First-principles data

compound, symmetry, case, functional, result
Pb5Cd2Se2Te5, "R3m, rhombohedral", -, DFT-PBEsol, enthalpy of formation -0.38 eV/atom
Ge3SeTe2, "Pmmn, orthorhombic", -1.2% uniaxial strain along [100], DFT-r2SCAN, mean atomic volume 25.6 Å³ per atom
Ir2NiAg3, C2/m, -, DFT-PBEsol, mean atomic volume 14.6 Å³ per atom
Pt7Ni, "Fm-3m, cubic", -, mBEEF, electronic DOS in a window of about ±0.2 eV centered on the Fermi energy 1.497 states/eV per atom; spin polarization near the Fermi level -27.95 %; largest atomic spin magnetic moment 1.159 Bohr magnetons